Simulation summary

amorphous 69HfO2·31SrO
functional: r2SCAN+rVV10
remark: a learned potential made the glass; this method failed its lab check; its conductivities tend to be low
Allen-Feldman thermal conductivity at room temperature: 0.692 W/(m K)
thermal diffusivity D at room temperature: 0.304 mm²/s

amorphous Si66Al26Ba8 oxynitride with 34% N
functional: r2SCAN+rVV10
remark: a learned potential made the glass; this method failed its lab check; its conductivities tend to be low
Allen-Feldman thermal conductivity at room temperature: 0.952 W/(m K)
thermal diffusivity D at room temperature: 0.495 mm²/s

amorphous Ge29Sb20Se51
functional: r2SCAN+rVV10
remark: a learned potential made the glass; this method failed its lab check; its conductivities tend to be low
Allen-Feldman thermal conductivity at room temperature: 0.164 W/(m K)
thermal diffusivity D at room temperature: 0.120 mm²/s

amorphous 61HfO2·13Al2O3·26SrO
functional: r2SCAN+rVV10
remark: a learned potential made the glass; this method failed its lab check; its conductivities tend to be low
Allen-Feldman thermal conductivity at room temperature: 0.700 W/(m K)
thermal diffusivity D at room temperature: 0.302 mm²/s

amorphous Ge33Te67
functional: r2SCAN+rVV10
remark: a learned potential made the glass; this method failed its lab check; its conductivities tend to be low
Allen-Feldman thermal conductivity at room temperature: 0.139 W/(m K)
thermal diffusivity D at room temperature: 0.116 mm²/s

amorphous Sb31Te34Se35
functional: r2SCAN+rVV10
remark: a learned potential made the glass; this method failed its lab check; its conductivities tend to be low
Allen-Feldman thermal conductivity at room temperature: 0.161 W/(m K)
thermal diffusivity D at room temperature: 0.130 mm²/s

amorphous 30.7Nb2O5·49.7TiO2·19.6SiO2
functional: r2SCAN+rVV10
remark: a learned potential made the glass; this method failed its lab check; its conductivities tend to be low
Allen-Feldman thermal conductivity at room temperature: 0.843 W/(m K)
thermal diffusivity D at room temperature: 0.387 mm²/s

amorphous 46La2O3·23.4ZrO2·17.5HfO2·13.1TiO2
functional: r2SCAN+rVV10
remark: a learned potential made the glass; this method failed its lab check; its conductivities tend to be low
Allen-Feldman thermal conductivity at room temperature: 0.759 W/(m K)
thermal diffusivity D at room temperature: 0.340 mm²/s

amorphous 52SnO2·28GeO2·20WO3
functional: r2SCAN+rVV10
remark: a learned potential made the glass; this method failed its lab check; its conductivities tend to be low
Allen-Feldman thermal conductivity at room temperature: 0.600 W/(m K)
thermal diffusivity D at room temperature: 0.272 mm²/s

amorphous Sb22Se78
functional: r2SCAN+rVV10
remark: a learned potential made the glass; this method failed its lab check; its conductivities tend to be low
Allen-Feldman thermal conductivity at room temperature: 0.141 W/(m K)
thermal diffusivity D at room temperature: 0.108 mm²/s

amorphous 52.4In2O3·29ZnO·8.9Ga2O3·9.7SiO2
functional: r2SCAN+rVV10
remark: a learned potential made the glass; this method failed its lab check; its conductivities tend to be low
Allen-Feldman thermal conductivity at room temperature: 0.779 W/(m K)
thermal diffusivity D at room temperature: 0.307 mm²/s

amorphous (In2O3)0.75(Ga2O3)0.25
functional: r2SCAN+rVV10
remark: a learned potential made the glass; this method failed its lab check; its conductivities tend to be low
Allen-Feldman thermal conductivity at room temperature: 0.794 W/(m K)
thermal diffusivity D at room temperature: 0.318 mm²/s